First-principles data

When LiMnCrO4 in #74 is calculated with r²SCAN+U, the largest atomic magnetic moment is 2.67 μB, the μ_0M_s is 0.00 T and the energy change from FM to the most stable non-FM ordering is -4 meV per magnetic atom.